Calculated properties

Formula, System, Method, Remark, "FS energy referenced to the separated reactants, neutral site and gas-phase H2 [eV]"
O vacancy in the vicinity of the a-Al2O3/a-ZrO2 interface, "0.6 Å into the amorphous ZrO2 from interface 1, total charge 0, reaction: the O vacancy + H2 → 2 H on its cations", HISS, one path at one site in one model; the H2 is bound to the site; an end point may not be fully relaxed; not checked against measurements, -0.75
O vacancy in the vicinity of the a-SiO2/a-Hf0.5Zr0.5O2 interface, "5.4 Å into the amorphous SiO2 from interface 1, total charge 0, reaction: Si-Si + H2 → Si-H + H-Si", HISS, one path at one site in one model; the products have a lower arrangement; not checked against measurements, 1.61
"O vacancy near the interface between monoclinic HfO2(001) and amorphous SiO2, HfO2 on top", "0.8 Å into the monoclinic HfO2 from interface 2, total charge 0, reaction: among the atoms of the O vacancy + H2, a step that forms Hf-H", r2SCAN+rVV10, one path at one site in one model; not checked against measurements, -2.20
near-interfacial O vacancy in the am-Al2O3/SnO(001) heterostructure, "2.7 Å into the amorphous Al2O3 from interface 1, total charge 0, reaction: the O vacancy + H2 → 2 H on its cations", HSE06+D3(BJ), one path at one site in one model; the products have a lower arrangement; not checked against measurements, -1.19